Computed values

an O vacancy near the interface of SiO₂ on the polar faces of 4H-SiC (3.1 Å into the amorphous SiO2 from interface 1, the Si face, (0001), of 4H-SiC against SiO2, total charge 0, reaction: Si-Si + a free H atom → Si• + H-Si, or a bridge of H) was studied in LC-ωPBE + transition-state theory with a kT/h prefactor (remark: one path at one site in one model; the reactants have a lower arrangement; not checked against measurements), where its log10 of the zero-point-energy-corrected forward reaction frequency in Hz (s⁻¹) at 125 °C equals -2.4 and its log10 of the zero-point-energy-corrected forward reaction frequency in Hz (s⁻¹) at 400 °C equals 4.1.